Simulation summary

## manganese disilicide [P4/mmm, No. 123]
r2SCAN results
relative volume expansion due to spin polarization: 0.28 %
magnetic deformation parameter (ΣM): 0.43 %